* monoclinic CrPSe3S(1 1 1) slab (space group C2/m), Se-terminated, with CrS beneath: r2SCAN+rVV10 isotropic part of the surface stress tensor (positive for tension) 0.3 N/m
* tetragonal MgZrN2 (space group I4_1/amd), vacancy on the Mg sublattice (V_Mg): r2SCAN with HSE06 band edges ε(4+/2-) − E_v 0.47 eV, E_c − ε(4+/2-) 1.13 eV
* ScWN3 (space group R3c), Mg on Sc's site, in equilibrium with the phases into which the crystal would decompose: r2SCAN with HSE06 band edges defect formation enthalpy with the Fermi energy at midgap 1.55 eV
* tetragonal CaPd2Si2(1 0 1) slab (space group I4/mmm), terminated by half a layer of Ca, with Pd beneath: DFT-r2SCAN isotropic part of the surface stress tensor (positive for tension) 0.9 N/m
* K3BAs2 (space group C2/c), (11-1) surface, ending in K over As, from the bulk band edges: r2SCAN+rVV10 ionization potential 3.18 eV
* monoclinic Cu5Sn2S7 (space group C2): DFT-r2SCAN calculated band gap with SOC 0.00 eV [experiment: Cu5Sn2S7 (C2): optical gap 1.45 eV (film, direct, p-type, 5.3e20 cm-3 holes, Tauc plot)]
* CsCl-type GdCd(1 1 1) slab, Cd-terminated, with Gd beneath: DFT-r2SCAN workfunction 3.81 eV
* monoclinic Ba2CaAl2P4 (space group C2/m), K substituting for Ba (K_Ba): DFT-HSE06 ε(0/1-) − E_v 0.04 eV, E_c − ε(0/1-) 0.97 eV
* monoclinic AgBi6S9 (space group C2/m): r2SCAN+rVV10 calculated band gap E_g 0.00 eV
* orthorhombic CsTmZnSe3 (space group Cmcm), F substituting for Se (F_Se), site 8f at 0 0.38 0.56, in the growth that favours it most: r2SCAN+rVV10 with HSE06 band edges defect formation enthalpy with the Fermi energy at midgap 1.30 eV
* 1T-tin(IV) selenide (space group P-3m1), Al substituting for Sn (Al_Sn), in the growth that favours it most: r2SCAN+rVV10 with HSE06 band edges defect formation enthalpy with the Fermi energy at midgap 0.63 eV
* Mg2AsN3 (space group Cmc21), As on N's site, site 8b at 0.15 0.19 0.41: r2SCAN with HSE06 band edges (remark: further charges may be stable) ε(0/2-) − E_v 3.78 eV, E_c − ε(0/2-) 0.32 eV